TbGeSe3 (space group R-3, No. 148) by r²SCAN+D4 → formation energy per atom -1.2 eV/atom
Sn7Ge9O24 (space group R3) by DFT-r2SCAN → volumetric mass density 5.09 g/cm3, formation energy with respect to competing phases 11 meV per atom, E_coh 4.80 eV/atom